HSE06 run on tetragonal Li5Al3Si2P2 (P4_2/nmc, No. 137) finished: theoretical direct gap Eg^dir = 0.95 eV, mass per unit volume = 1.95 g cm⁻³, energy relative to competing phases = 23 meV atom⁻¹
HSE06 run on Li2Sr2SbP (P-6m2) finished: theoretical direct gap Eg^dir = 1.84 eV
HSE06 run on HgSeO2F (P-1) finished: theoretical direct gap Eg^dir = 4.17 eV
HSE06 run on GaBr3Cl6 (R-3) finished: theoretical direct gap Eg^dir = 3.39 eV